Mg5Sc3 in Cmmm was studied in PET-OMAD-S (machine-learned potential), where its energy of formation equals -0.02 eV/atom.
Within SevenNet-l3i5 (machine-learned potential), Ba$_{2}$SO in Cc is found to have an energy of formation of -2.18 eV/atom.
Ru5CuAl6 in Cmmm was studied in DFT (r2SCAN), where its energy of formation equals -0.70 eV/atom.
Pt$_{4}$P$_{2}$O$_{9}$ in Pnma was studied in TM (remark: doubtful: it includes the strain energy of another functional's geometry), where its energy of formation equals -0.95 eV/atom.
Within AM05, SrPdS in I41md (remark: doubtful: it includes the strain energy of another functional's geometry) is found to have an energy of formation of -1.18 eV/atom.
Ti$_{6}$RhCu in I4/mmm was studied in LAK (remark: doubtful: it includes the strain energy of another functional's geometry), where its energy of formation equals -0.21 eV/atom.
Within hybrid DFT (HSE06), TaRh$_{2}$Al$_{5}$ in I4/mmm is found to have an energy of formation of -0.83 eV/atom.
Within r2SCAN+D3(BJ), Zr$_{3}$S$_{2}$Se$_{2}$Te$_{2}$ in P3m1 (P3m1 order with 26% unlike pairs) is found to have an energy of formation of -1.31 eV/atom.
Within AM05, Ba$_{2}$ZnMoO$_{6}$ in Fm-3m (remark: doubtful: it includes the strain energy of another functional's geometry) is found to have an energy of formation of -2.32 eV/atom.
Within mBEEF, Co$_{3}$Cu in P-6m2 (remark: doubtful: it includes the strain energy of another functional's geometry) is found to have an energy of formation of 0.05 eV/atom.
Within MS-B86bl, cubic RbCdF3 in Pm-3m is found to have an energy of formation of -2.30 eV/atom.
BaCdMnO$_{4}$ in Fmm2 was studied in DFT-PBEsol (remark: doubtful: it relaxed to a cell whose proportions differ from the given one's by over 8%), where its energy of formation equals -1.83 eV/atom.
Within MACE-MPA-0 (machine-learned potential), Fe$_{3}$CoPt$_{4}$ in C2/m is found to have an energy of formation of -0.21 eV/atom.
Within optB86b-vdW, SnZnSe$_{2}$ in I-42d is found to have an energy of formation of -0.40 eV/atom.
In$_{2}$SnS$_{5}$ in P1 was studied in hybrid DFT (HSE06), where its energy of formation equals -0.47 eV/atom.
Within DFT (r2SCAN), LaCo$_{12}$ in I4/mmm is found to have an energy of formation of 0.00 eV/atom.
TaCu in Pm-3m was studied in RPA@PBEsol (remark: doubtful: it includes the strain energy of another functional's geometry), where its energy of formation equals 0.18 eV/atom.
Within DFT (r2SCAN), Hf$_{2}$ZrSe$_{4}$Te$_{2}$ in P-3m1 (remark: doubtful: it includes the strain energy of another functional's geometry) is found to have an energy of formation of -1.37 eV/atom.
Ag$_{2}$InSbSe$_{4}$ in Cmme was studied in PET-MAD-S 1.6 (machine-learned potential), where its energy of formation equals -0.32 eV/atom.
MoP (molybdenum monophosphide) in P6$_{3}$/mmc was studied in hybrid DFT (HSE06), where its energy of formation equals -0.69 eV/atom.
ZnHg$_{4}$SeTe$_{4}$ in Imm2 was studied in SOGGA, where its energy of formation equals -0.16 eV/atom.
Within SevenNet-l3i5 (machine-learned potential), Cu$_{3}$BiO$_{6}$ in Cmmm is found to have an energy of formation of -0.64 eV/atom.
ScIrFeB$_{2}$ in I-4m2 was studied in RPA@PBEsol (remark: doubtful: it includes the strain energy of another functional's geometry), where its energy of formation equals -0.57 eV/atom.
Within DFT-PBEsol, Mn2CuIn in F-43m is found to have an energy of formation of 0.18 eV/atom.